Calculated properties

When the reaction SiMe2(nOct)(NMe2) → C12H28NSi* + H* (by C-H scission, on the surface's metal atoms; SiMe2(nOct)(NMe2) = (dimethylamino)dimethyl(octyl)silane) on bare TiN(100) (1.78 nm² cell) is calculated with optB88-vdW//r2SCAN+rVV10 (remark: not checked against measurements), the reaction energy (from the separated reactants to the adsorbed products) is -1.08 eV.

We ran ωB97M-V//r2SCAN+rVV10 on the reaction MoO2Cl2 → MoO2Cl* + Cl* at a full inhibitor layer of butanethiol (bound by BuSH + OH* → C4H9S* + H2O; 3.8 per nm²) on (-111) facet of monoclinic HfO2 bearing 2.3 terminal and 2.3 bridging hydroxyl (OH) groups per square nanometer (1.31 nm² supercell) (remark: not checked against measurements; in the adsorbed product the ligand only bridges to the surface) and found that its reaction energy (from the separated reactants to the adsorbed products) is -1.33 eV.

When the reaction [C4H9S]* + TiBr4 → Br* + [C4H9S]TiBr3 at a full inhibitor layer of butanethiol (bound by BuSH → C4H9S* + ½ H2; 5.7 per nm²) on bare Ru(0001) slab (1.57 nm² supercell) is calculated with r2SCAN+rVV10 (remark: not checked against measurements), the reaction energy (from the separated reactants to the separated products) is 1.48 eV.

When the reaction C7H5O2* + H* → PhCOOH at a full inhibitor layer of benzoic acid (bound by PhCOOH + OH* → C7H5O2* + H2O; 3.4 per nm²) on amorphous SiO2 surface with an OH density of 4.1 nm⁻² (1.45 nm² supercell) is calculated with ωB97M-V//r2SCAN+rVV10 (remark: r2SCAN+rVV10 missed its lab check on layers' densities and losses; one patch of a glass that a learned potential made; the slab has a lower form), the reaction energy (to the adsorbed products) is 0.80 eV, the reaction energy (to the separated products) is 1.82 eV and the desorption energy of the gaseous product is 1.02 eV.

We ran optB88-vdW//r2SCAN+rVV10 on the reaction SiH2(NEt2)2 → SiH(NEt2)2* + H* (SiH2(NEt2)2 = bis(diethylamino)silane) at a full inhibitor layer of aniline (bound by aniline → C6H6N* + ½ H2; 2.7 per nm²), less one molecule per cell, on bare W(110) slab (1.48 nm² supercell) (remark: not checked against measurements) and found that its reaction energy (from the separated reactants to the adsorbed products) is -2.12 eV.